cubic intermetallic NbIr3 (space group Pm-3m), +1% strain applied along the [110] axis by PBEsol -> lowest ω_opt(Γ) (< 0 if imaginary) 134.3 cm⁻¹
Cr2O (space group P-3m1), on the lattice of V2O by SevenNet-l3i5 (machine-learned potential) (remark: doubtful: it relaxed to a cell whose proportions differ from the given one's by over 8%) -> lowest ω_opt(Γ) (< 0 if imaginary) -159.3 cm⁻¹
cubic nitrogen(IV) oxide (space group Im-3), pressure: 3 GPa by rVV10 -> lowest ω_opt(Γ) (< 0 if imaginary) 83.18 cm⁻¹
tetragonal intermetallic NiCu4 (space group I4/m), under biaxial strain of +1.2% in the (001) plane by r²SCAN -> lowest ω_opt(Γ) (< 0 if imaginary) 165.1 cm⁻¹